With r²SCAN, we obtain for Y2InAl2 (No. 127) a shortest Al–Al bond length of 2.60 Å, a shortest In–Al bond length of 2.83 Å and a shortest Y–Al bond length of 3.08 Å.